Computed values

| Compound | System | Functional | Remark | Result |
|---|---|---|---|---|
| non-crystalline Hf0.3333O0.6667 | Se substitutional on Hf (Se_Hf), site-averaged | HSE06 hybrid DFT | this method failed its lab check; a learned potential made the glass | double donor level (2+/+) above Ev 2.22 eV; double donor level (2+/+) below Ec 3.44 eV; donor level (+/0) above Ev 0.96 eV; donor level (+/0) below Ec 4.70 eV; acceptor level (0/-) above Ev 3.71 eV; acceptor level (0/-) below Ec 1.94 eV |
| amorphous Y2O3 | Bi on Y's site, mean over sites | HSE06 hybrid DFT | this method failed its lab check; a learned potential made the glass | transition level (2+/0) above Ev 1.46 eV; transition level (2+/0) below Ec 3.73 eV |